Calculated properties

We ran r2SCAN+rVV10//rev-vdW-DF2 on CH3CHNCH3 adsorbed on Al/Cu-terminated θ-CuAl2(101) (remark: the same calculation in rev-vdW-DF2 missed its lab check on binding energies) and found that its harmonic free energy of adsorption at 10 Pa (200 °C) is -0.10 eV, its harmonic free energy of adsorption at 10 Pa (300 °C) is 0.18 eV and its harmonic free energy of adsorption at 10 Pa (400 °C) is 0.47 eV.
When adsorbed Al(N(CH3)2)3 on the aluminum-terminated (10-11) surface of Ni2Al3 is calculated with RPBE//rev-vdW-DF2 (remark: the same calculation in rev-vdW-DF2 missed its lab check on binding energies), the harmonic free energy of adsorption at 10 Pa (200 °C) is -0.06 eV, the harmonic free energy of adsorption at 10 Pa (300 °C) is 0.25 eV and the harmonic free energy of adsorption at 10 Pa (400 °C) is 0.55 eV.